PBEsol predicts that monoclinic NaLiPbO₃ [C2/m] has a ΔHf of -1.41 eV per atom.